Computed values

ScTe4 (scandium telluride) (space group #124) by r2SCAN+rVV10 (remark: without scattering by electrons; metallic, and in good metals electrons carry most of the heat; the lattice part leaves out scattering by electrons, so may be too high) => electronic thermal conductivity at room temperature from the Wiedemann–Franz law (r2SCAN) 8.70 W/m·K, a-axis lattice thermal conductivity at room temperature (r2SCAN, phonon BTE) 2.60 W/m·K, κL along b at room temperature (r2SCAN, phonon BTE) 2.60 W/m·K, κL,c(300 K) from DFT (r2SCAN) + phonon BTE 3.33 W/m·K, average LTC at room temperature excluding isotope scattering, from r2SCAN Boltzmann transport calculations 2.89 W/m·K, maximum directional lattice thermal conductivity at room temperature from the Boltzmann transport equation with r2SCAN 3.33 W/m·K